According to r²SCAN, orthorhombic Sc24NiZn12N12 (Amm2, No. 38) (no spin) has a density of 4.75 g/cm3, a cohesive energy (E_coh) of 4.80 eV per atom and a density of states at the Fermi energy of 0.443 per eV per atom.
At the r²SCAN level, orthorhombic Sc3MnC4 (Immm, No. 71) shows a density of 4.33 g/cm3, an energy above the lowest-energy combination of other phases of -32 meV atom⁻¹, a cohesive energy (E_coh) of 6.27 eV per atom and a density of states at the Fermi energy of 0.24 per eV per atom.
According to r2SCAN+rVV10, Ca2Pt2Zn (Immm) has a density of 8.64 g/cm3, an energy above the lowest-energy combination of other phases of -31 meV atom⁻¹, a cohesive energy (E_coh) of 4.59 eV per atom and a density of states at the Fermi energy of 0.40 per eV per atom.
According to r²SCAN, tetragonal Ti4NbGe3 (I4/mcm, No. 140) has a density of 6.47 g/cm3, an energy above the lowest-energy combination of other phases of 40 meV atom⁻¹, a cohesive energy (E_coh) of 5.27 eV per atom and a density of states at the Fermi energy of 0.67 per eV per atom.
At the r2SCAN+rVV10 level, trigonal BaCd2Sb2 (P-3m1, No. 164) shows a density of 6.26 g/cm3, an energy above the lowest-energy combination of other phases of -59 meV atom⁻¹ and a cohesive energy (E_coh) of 2.78 eV per atom.
According to r²SCAN, Cs2SiP2 (Ibam) has a density of 3.53 g/cm3, an energy above the lowest-energy combination of other phases of -119 meV atom⁻¹ and a cohesive energy (E_coh) of 3.18 eV per atom.
According to r²SCAN, monoclinic In24SbAs7O56 (C2, No. 5) has a density of 7.07 g/cm3, an energy above the lowest-energy combination of other phases of 27 meV atom⁻¹ and a cohesive energy (E_coh) of 4.39 eV per atom.
According to r2SCAN+rVV10, AuInSe2 (R-3m) has a density of 7.20 g/cm3, an energy above the lowest-energy combination of other phases of 62 meV atom⁻¹ and a cohesive energy (E_coh) of 3.32 eV per atom.
At the r²SCAN level, trigonal TiIr3Al2 (P-3m1, No. 164) shows a density of 13.39 g/cm3, an energy above the lowest-energy combination of other phases of 60 meV atom⁻¹, a cohesive energy (E_coh) of 6.54 eV per atom and a density of states at the Fermi energy of 0.34 per eV per atom.
At the r2SCAN+rVV10 level, monoclinic HoMoO4Br (C2/m, No. 12) shows a density of 5.57 g/cm3 and an energy above the lowest-energy combination of other phases of -36 meV atom⁻¹.
At the r²SCAN level, LaAlGe (I41md) shows a density of 5.60 g/cm3, an energy above the lowest-energy combination of other phases of -65 meV atom⁻¹, a cohesive energy (E_coh) of 4.60 eV per atom and a density of states at the Fermi energy of 0.12 per eV per atom.
At the r²SCAN level, monoclinic HfTi2N (C2/m, No. 12) shows a density of 7.93 g/cm3, an energy above the lowest-energy combination of other phases of 80 meV atom⁻¹, a cohesive energy (E_coh) of 6.17 eV per atom and a density of states at the Fermi energy of 0.53 per eV per atom.